Simulation summary

formula	space group	system	method	remark	electron band mass [m0]
ordered InGa0.5Al0.5Se3	Cm, #8	-	PBE	-	0.29
InVO4	I41/a	+1.5% uniaxial strain along [110]	PBEsol	-	1.15
CdZnV2O7	C2, #5	-	PBE+U	doubtful	1.67
Ta3N5	Imm2	-1.5% biaxial strain in the (001) plane	GLLB-SC	-	1.27
cubic BaF2	Fm-3m	-	revPBE	-	0.50
Zn4InGaO7	P63/mmc, #194	+2.4% (0001) biaxial strain, out-of-plane dimension fixed	PBE	-	0.15
ordered Hf0.5Zr0.5GeO4	I-4, #82	-	PBE	-	0.81
Lu2Ge2O5	P-3m1, #164	-	PBEsol	-	0.34
ordered Mg0.5Zn0.5O	Cm, #8	biaxial ε_∥ = -1%, (010) plane	PBEsol	-	0.27
SrSc2ZrO6	R32, #155	-	PBE	-	0.70
Sn7ZnO8	Pmm2, #25	-	LDA	-	0.38
α-GeTe	R3m	+1.5% biaxial strain in the (0001) plane	rSCAN	-	0.22